First-principles data

- SrPd$_{2}$Al(010) surface [No. 59], 13.7-Å-thick slab: DFT-LDA (remark: doubtful) density of states within about 0.2 eV of the Fermi energy 0.406 states/eV per atom
- ZrTiPd2, (110) film, about 13 Å thick (on the ordered crystal's own axes), with Zn for the outermost Pd: DFT (PBEsol) density of states within about 0.2 eV of the Fermi energy 1.107 states/eV per atom, DOS spin polarization near E$_{F}$ 10.35 %, maximum spin magnetic moment on a single atom 0.941 μ_B